formula, symmetry, functional, result
SrEu(CN2)Br2, Cm, r2SCAN, net moment 1.00 μB per atom
LaAgMo2O8, P-3m1, r2SCAN, field gradient Vzz (Ag) -1.87 ×10²¹ V/m²; field gradient's asymmetry (Ag) 0.00; field gradient Vzz (La) -14.5 ×10²¹ V/m²; field gradient's asymmetry (La) 0.00; quadrupole coupling size (La) 72.0 MHz; highest NQR line (La) 15.4 MHz